Computed values

We ran r²SCAN on orthorhombic AcTaO4 (space group No. 36) and found that its density is 9.18 g/cm³, its energy above competing phases is -86 meV/atom and its cohesive energy is 7.34 eV/atom.
When Li5RhO4 (space group C2/m) is calculated with r²SCAN, the density is 3.38 g/cm³, the energy above competing phases is 33 meV/atom and the cohesive energy is 4.19 eV/atom.
When Li2CuN (space group P6/mmm) is calculated with r²SCAN, the volume is 10.7 Å³ per atom.
We ran PBE on rhombohedral sodium silanide (space group No. 160) and found that its formation energy is -0.02 eV per atom.
When triclinic Li6MnFe8O16 (space group No. 1) is calculated with r²SCAN, the computed band gap is 1.97 eV.
When rhombohedral Laves phase Sm2Rh3Ga is calculated with r²SCAN, the density is 10.35 g/cm³, the energy above competing phases is -38 meV/atom and the states at Fermi level is 0.39 per eV per atom.
When trigonal LaYNi2P2 (space group No. 164) is calculated with r²SCAN, the bulk modulus is 123 GPa.
When tetragonal SrPtGeSb2 (space group No. 107) is calculated with r2SCANh, the computed band gap is 0.00 eV.